Ni adatom on Cu(111) / RPBE (remark: the same calculation in r2SCAN+rVV10 missed its lab check on barriers) / Ed (hopping, easiest direction): 0.042 eV